Simulation summary

[DFT-r2SCAN] cubic SrPbNiWO6 (F-43m) (remark: doubtful: the cell and its end members may not have kept one structure): E_mix (ref. Pb2NiWO6 and Sr2NiWO6, both Fm-3m) = -0.725 meV/atom